{"compound": "a-InGaZnO4 (low density, 5.53 g/cc)", "system": "Ga atom (bonded to 5 O; 2.65 Å from the defect) at an O vacancy holding two H (charge +2; as one H on metal and a hydroxyl; the missing O was bonded to 1 Ga and 2 Zn; nearest metals Ga at 2.1 Å, Zn at 2.2 Å, Zn at 2.5 Å, Zn at 3.3 Å and Ga at 3.9 Å)", "method": "HSE06 on r2SCAN geometries", "remark": "such values missed their lab check; a learned potential made the glass", "C_Q(⁷¹Ga) [MHz]": 17.6}